HgPbBaO₂Br₂ (010) [Cm, #8] (d_slab = 10.3 Å) was studied in DFT-PBEsol, where its electron affinity equals 2.46 eV.